Simulation summary

compound, space group, theory, result, measured
RbGe, P-62m, evGW0@PBEsol, calculated E_gap 2.31 eV, -
BaCaCdS₃, "Cmcm, No. 63", DFT-PBEsol, orientationally averaged effective hole mass (harmonic average) 0.551 m_e; highest Gamma-point phonon wavenumber of the calculated cell 303.9 1/cm, -
GaIn₄AsN₄, "Cm, No. 8", PET-OMat-S (machine-learned potential), formation energy 0.01 eV atom⁻¹, -
wurtzite BP, -, RPA@r2SCAN, formation energy -0.50 eV atom⁻¹, "BP (cubic, F-43m): formation enthalpy -27.6 kcal/mol (298 K)"